First-principles data

* Cu_Ta in a-Ru<sub>37</sub>Ta<sub>37</sub>N<sub>26</sub>, site-averaged: PBEsol on r2SCAN geometries (remark: not checked against measurements; a learned potential made the glass; only 1 site gave a value; sites were chosen for an easy hop of the host's atom) activation energy of the vacancy hop relative to Ta's own (barrier difference less binding) -0.49 eV